[optB88-vdW//rev-vdW-DF2] the reaction SiH3Cl* → SiH3* + Cl* on Si-terminated Mo3Si(110) precovered with 3.7 PF3 per nm², 1.35 nm² cell (remark: not checked against measurements; the layer rearranges into a higher form than its reference, and a lower one may exist): reaction energy (each species adsorbed separately) = -0.01 eV
[r2SCAN+rVV10//rev-vdW-DF2] decomposition of surface-bound CH3N(CH3)CH2CH2NCH to surface-bound CH3N(CH3)CH2CH2N and CH on aluminum-terminated Ni2Al3(10-11) (remark: not checked against measurements): reaction energy (each species adsorbed separately) = -1.63 eV
[optB88-vdW//rev-vdW-DF2] reaction CO* → C* + O* on Al-terminated D023-ZrAl3(110) (remark: not checked against measurements): reaction energy (each species adsorbed separately) = -1.76 eV
[rev-vdW-DF2 on r2SCAN+rVV10 geometries] Ga2O3 (amorphous), reaction Ga-O + H2 → Ga-H + H-O of one molecule with one Ga-O bond, at one 1.92 Å bond picked as typical, with the attacked Ga bonded to 5 O, and the leaving O to 3 Ga at angles of 113° and 115° to the bond (remark: the same calculation in r2SCAN+rVV10 missed its lab check on reaction energies; a learned potential made the glass; other bonds change too; the search is unsure in glasses with a metal; reducing the cations instead may be far more favourable): reaction energy (from the free gas and the empty glass, negative if favourable) = 1.08 eV
[r2SCAN+rVV10//rev-vdW-DF2] C2H5* dissociation into CH3* and CH2* on the Al/Ru-terminated RuAl(110) surface (remark: not checked against measurements; the slab's lower magnetic state isn't used): reaction energy (each species adsorbed separately) = 0.05 eV
[optB88-vdW//rev-vdW-DF2] Al(C2H5) + H → Al + C2H6 (all species adsorbed on Al-terminated NiAl(100)) (remark: this method puts whole depositions too far uphill): reaction energy (each species adsorbed separately) = 0.41 eV
[optB88-vdW//rev-vdW-DF2] Si3H8* → SiH3SiH2SiH2* + H* on Co/Si-terminated CoSi(100) with 1.9 (EtCp) per nm² already adsorbed, 1.56 nm² cell (remark: not checked against measurements; it may split as it lands): reaction energy (each species adsorbed separately) = -0.50 eV
[PBE0-D3(BJ) on r2SCAN+rVV10 geometries] amorphous Si4O5N2, reaction Si-O + H2 → Si-H + H-O of one molecule with one Si-O bond, at one 1.63 Å bond picked as typical, with the attacked Si bonded to 2 O and 2 N, and the leaving O to 2 Si at an angle of 152° to the bond (remark: the same calculation in r2SCAN+rVV10 missed its lab check on reaction energies; a learned potential made the glass): reaction energy (from the free gas and the empty glass, negative if favourable) = 2.03 eV
[optB88-vdW//rev-vdW-DF2] Al(CH3)Cl2* → AlCl2* + CH3* on Co(0001) (remark: this method puts whole depositions too far uphill; a bond is so stretched that an adsorbate may be little more than its pieces): reaction energy (each species adsorbed separately) = 0.14 eV
[rev-vdW-DF2] H loss from SiH2Cl2* to give SiHCl2* and H* on the Si-terminated (10-12) facet of NbSi2 already carrying 5.2 I adatoms per nm², 1.53 nm² cell (remark: not checked against measurements; the surface itself rearranges): reaction energy (each species adsorbed separately) = -0.30 eV
[r2SCAN+rVV10//rev-vdW-DF2] Rh(cyclo[C(CHCH3)CHCHCHCH])(chd)* → Rh(chd)* + cyclo[C(CHCH3)CHCHCHCH]* on Rh(100), chd: 1,3-cyclohexadiene (remark: this method puts whole depositions too far uphill; a bond is so stretched that an adsorbate may be little more than its pieces; an adsorbate's ring lies on the surface, and has nearly left its metal): reaction energy (each species adsorbed separately) = -0.11 eV
[PBE0-D3(BJ) on r2SCAN+rVV10 geometries] amorphous GeSe2, reaction Se-Se + H2S → Se-SH + H-Se of one molecule with one Se-Se bond, lowest found in a search over such bonds (remark: the same calculation in r2SCAN+rVV10 missed its lab check on reaction energies; a learned potential made the glass): reaction energy (from the free gas and the empty glass, negative if favourable) = -0.20 eV
[r2SCAN on r2SCAN+rVV10 geometries] amorphous La2Si2O7, reaction La-O + HBr → La-Br + H-O of one molecule with one La-O bond, mean over 3 typical bonds (remark: the same calculation in r2SCAN+rVV10 missed its lab check on reaction energies; a learned potential made the glass; the search is unsure in glasses with a metal; at some sites the attacked bond doesn't fully break; at some sites it includes a lasting rearrangement of the glass): reaction energy (from the free gas and the empty glass, negative if favourable) = 0.66 eV
[RPBE//rev-vdW-DF2] Ti(C6H6)* → Ti* + C6H6* on the Si/Ti-terminated (0001) surface of Ti5Si3 (remark: this method puts whole depositions too far uphill; the program warned about an electronic state): reaction energy (each species adsorbed separately) = 0.44 eV
[rev-vdW-DF2] the reaction SiF3* → SiF2* + F* on Pt(111) (remark: not checked against measurements): reaction energy (each species adsorbed separately) = 1.52 eV
[r2SCAN+rVV10//rev-vdW-DF2] the reaction CCHCC* → CCHC* + C* on Si-terminated HfSi(210) (axes b < c < a) (remark: not checked against measurements; the surface itself rearranges): reaction energy (each species adsorbed separately) = 0.38 eV
[rev-vdW-DF2//r2SCAN+rVV10] Si0.5Ge0.5(100)-2×1 capped with one F per dimer atom, etch step (*Ge)2(*GeF)SiF + F(g) → (*Ge)(*GeF)SiF2 + *Ge• (F• breaking the Si-Ge back bond, from the Si side), at a site where one Si atom starts bonded to F at 1.59, Ge at 2.38, Ge at 2.39, Ge at 2.46 Å, 1.22 nm² cell (remark: not checked against measurements; its electronic state is in doubt; one random arrangement of the alloy): reaction energy (from the separated reactants to the product) = -4.26 eV
[r2SCAN+rVV10] hydroxylated α-Al2O3(0001), with 15.3 bridging OH per nm², reaction O-H* + O-B(OH)2* → (O)2B(OH)* + H2O (condensation; following O-H* + BCl3 → O-BCl2* + HCl and then O-BCl2* + H2O → O-BCl(OH)* + HCl and then O-BCl(OH)* + H2O → O-B(OH)2* + HCl; the grafted B is bonded to one O of the surface), 1.37 nm² cell (remark: not checked against measurements): reaction energy (to the separated products) = 1.22 eV, reaction energy (to the separated products, at the best site found) = 1.15 eV, reaction energy (to the adsorbed products, before desorption) = 1.35 eV
[RPBE//r2SCAN+rVV10] Ru(10-10) with 1.1 Br per nm² on its terrace, etch step *Ru + *Br → RuBr(g) (the Ru is an adatom, and takes Br from the terrace), 0.92 nm² cell (remark: not checked against measurements; another form of the site takes a further ligand with no barrier; its electronic state is in doubt; r2SCAN+rVV10's magnetism here may be an artefact): reaction energy (to the adsorbed products, before desorption) = -0.03 eV
[rev-vdW-DF2] bond scission of adsorbed CH3CH(C)NCHCNC(CH2)CH2 that gives CH3CH(C)NCHCNC(CH)CH2* and H* on nickel (111) (remark: not checked against measurements): reaction energy (each species adsorbed separately) = 0.43 eV
[RPBE//rev-vdW-DF2] splitting of cyclo[C(CH2CH3)(O)CHCHCHCH] into an ethylcyclopentadienyl ligand and atomic oxygen (all adsorbed) on the (100) face of iridium (remark: not checked against measurements): reaction energy (each species adsorbed separately) = -0.72 eV
[HSE06-D3(BJ)//r2SCAN+rVV10] pristine GaSb(110), etch step *SbH2 + *SbH → *Sb + SbH3(g) (SbH3 forming from SbH2 and a neighbouring SbH; once the site has reacted with 3 HBr), 1.58 nm² cell (remark: not checked against measurements; other bonds change too; the initial surface may have a lower form): reaction energy (to the separated products) = 2.31 eV, reaction energy (to the separated products, at the best site found) = 1.21 eV, reaction energy (to the adsorbed products, before desorption) = 1.23 eV
[HSE06-D3(BJ)//r2SCAN+rVV10 with a ωB97M-V cluster correction] SiO2(101) (α-cristobalite, 4.9 single silanols/nm²), reaction O-GaMe2* + AcOH → O-GaMe(OAc)* + CH4 (co-reactant's ligand exchange; following O-H* + GaMe3 → O-GaMe2* + CH4; the grafted Ga is bonded to one O and one OH of the surface), 1.63 nm² cell (remark: not checked against measurements): reaction energy (from the separated reactants to the separated products) = -1.33 eV, reaction energy (from the separated reactants to the adsorbed products, before desorption) = -1.15 eV
[r2SCAN on r2SCAN+rVV10 geometries] As2Se3 (amorphous), reaction As-As + H2 → As-H + H-As of one molecule with one As-As bond, at one 2.54 Å bond picked as typical, with the attacked As bonded to 2 Se and 1 As, and the leaving As to 2 Se and 1 As at angles of 86° and 96° to the bond (remark: the same calculation in r2SCAN+rVV10 missed its lab check on reaction energies; a learned potential made the glass): reaction energy (from the free gas and the empty glass, negative if favourable) = 0.49 eV
[optB88-vdW//rev-vdW-DF2] elementary step COOH* → CO* + OH* over silicon-terminated ZrSi2(021) indexed with c < a < b (remark: not checked against measurements): reaction energy (each species adsorbed separately) = -0.81 eV
[r2SCAN+rVV10//rev-vdW-DF2] Ta(CH3)(NH)Cl* → Ta(CH3)(NH)* + Cl* on the N-terminated ε-TaN(10-11) surface (remark: this method puts whole depositions too far uphill): reaction energy (each species adsorbed separately) = 0.28 eV
[r2SCAN on r2SCAN+rVV10 geometries] Zn2SiO4 (amorphous), reaction Si-O + HCl → Si-Cl + H-O of one molecule with one Si-O bond, at one 1.66 Å bond picked for a low transition state and for a low product, with the attacked Si bonded to 4 O, and the leaving O to 1 Si and 2 Zn at angles of 125° and 130° to the bond (remark: the same calculation in r2SCAN+rVV10 missed its lab check on reaction energies; a learned potential made the glass; other bonds change too; the search is unsure in glasses with a metal; the molecule splits at another bond first): reaction energy (from the free gas and the empty glass, negative if favourable) = -0.09 eV
[PBE0-D3(BJ) on r2SCAN+rVV10 geometries] Si2N2O (amorphous), reaction Si-N + H2S → Si-SH + H-N of one molecule with one Si-N bond, at one 1.72 Å bond picked for a low transition state, with the attacked Si bonded to 1 O and 3 N, and the leaving N to 3 Si at angles of 87° and 122° to the bond (remark: the same calculation in r2SCAN+rVV10 missed its lab check on reaction energies; a learned potential made the glass; the attacked bond doesn't fully break): reaction energy (from the free gas and the empty glass, negative if favourable) = 0.54 eV
[RPBE//r2SCAN+rVV10] otherwise adsorbate-free InAs(110) surface, reaction AsH2* → AsH* + H* (decomposition of an adsorbed fragment; the group's H moves to a surface As atom that is three or more bonds from its site) at two bonded surface atoms (In-AsH2 and As-H), 1.57 nm² cell (remark: not checked against measurements; the surface rearranged as it relaxed): reaction energy = 0.87 eV, reaction energy (to the product, at the best site found) = 1.21 eV
[RPBE//r2SCAN+rVV10] hydroxylated anatase TiO2(001), with 4.7 terminal OH per nm², etch step *Ti + *OH + HCl(g) → *Ti-Cl + H2O(g) (HCl turning OH into H2O), 1.28 nm² cell (remark: not checked against measurements; other bonds change too): reaction energy (from the separated reactants to the separated products, at the best site found) = -0.06 eV
[RPBE//rev-vdW-DF2] the reaction Al(N(CH3)2)(hfac)* → Al(N(CH3)2)* + hfac* on Al/Cu-terminated η2-CuAl(001) (axes b < c < a), hfac: hexafluoroacetylacetonate (remark: this method puts whole depositions too far uphill): reaction energy (each species adsorbed separately) = 0.58 eV
[rev-vdW-DF2//r2SCAN+rVV10] hydroxylated wz-ZnO ((10-10)) with surface densities of 3.0 terminal OH, 3.0 bridging OH and 3.0 H2O per nm², reaction O-H* + Si2Cl6 → O-Si(SiCl3)Cl2* + HCl (first ligand exchange; SiCl3 = trichlorosilyl), 1.34 nm² cell (remark: not checked against measurements): reaction energy (from the separated reactants to the separated products) = -0.74 eV, reaction energy (from the separated reactants to the adsorbed products, before desorption) = -0.90 eV, desorption energy of the gaseous product = 0.16 eV